DFT results

With PBEsol ΔSCF on r²SCAN+rVV10 geometries, we obtain for a surface C atom (bonded to 3 H, and to C of the adsorbate; 0.7 Å above the adsorbate-free surface's top heavy atom) beside reacted acetylacetone (enol) (turned into C6H11O2 (with CH3 from the slab, on Si)) on amorphous SiO2 with 4.1 Si-CH3 per nm² (coverage 0.69 per nm²) (remark: its lab check passed, but had no case like this; one small patch, and a learned potential made the glass; other products may be lower) a core-level C 1s binding energy (from the vacuum level of the adsorbate-free surface, calibrated to one measured line) of 289.61 eV.